First-principles data

Q: What does r2SCAN + T-matrix and Boltzmann transport give for Mo on Zn's site in wurtzite ZnO (space group P63mc) (charge +4, no free-carrier scattering, 1e20 defects/cm³, averaged over directions) (remark: this method missed its lab check on dopants that give free carriers; the defect's scattering is probably a little low; the change in the bonds probably reaches beyond the atoms calculated; rough, as a distortion around the defect is nearly unstable)?
A: The lattice thermal conductivity at 300 K (with only the defect's force-constant change) is 17.7 W/(m K).